Simulation summary

Q: What does GGA-PBEsol give for CuNi₃Sn₃ (Cm) (on the lattice of AuNi3Sn3)?
A: The computed bandgap energy is 0.00 eV.

Q: What does PET-MAD-S 1.6 (machine-learned potential) give for YZnIn (Imm2)?
A: The average volume per atom is 22.6 Å³/atom.

Task: estimate the AM05 result for SrNiSe3 (P63mc) (remark: doubtful).
Answer: average volume per atom 21.8 Å³/atom

Task: estimate the PBEsol+SOC result for CoPd4In5 (P4/mmm).
Answer: DOS within ~0.2 eV of E_F 0.404 states/eV per atom, maximum spin magnetic moment on a single atom 0.647 Bohr magnetons and largest magnitude of the atomic orbital moment μ_L 0.052 Bohr magnetons

Task: estimate the r²SCAN result for Lu2Ge2O7 (P43212).
Answer: computed bandgap energy 4.41 eV

Q: What does GGA-PBEsol give for ordered Cs₁.₅Rb₁.₅Bi (P3m1) (+0.8% biaxial strain in the (0001) plane)?
A: The average volume per atom is 53.4 Å³/atom.

Q: What does r2SCAN+SOC give for MoSn₂S₅Se (P3m1)?
A: The DOS within ~0.2 eV of E_F is 0.154 states/eV per atom.

Q: What does WC give for RuPd₃ (Pm-3m) (remark: doubtful)?
A: The ⟨v_F⟩ is 3.319 10⁵ m/s.